DFT results

compound & system & functional & remark & result \\
\hline
interstitial H in non-crystalline In-Sn oxide of metal ratio In:Sn = 5:1 & averaged over sites & r²SCAN & a learned potential made the glass; not checked against measurements; leaves out levels buried in the valence band, so may be too shallow; some of its traps are shallow in r2SCAN, and may ionise in a larger cell & filled defect level E_d − E_CBM (Kohn-Sham), charge -1, as a hydroxyl beside two trapped electrons -0.19 eV \\
O-vacancy defect in a-In-Sn-Zn-O of metal composition In:Sn:Zn = 1:1:1 (atomic) & averaged over sites & HISS & a learned potential made the glass; leaves out levels buried in the valence band, so may be too shallow; some of its traps are shallow in r2SCAN, and may ionise in a larger cell & filled Kohn-Sham defect level relative to the conduction band minimum, charge 0 -1.32 eV \\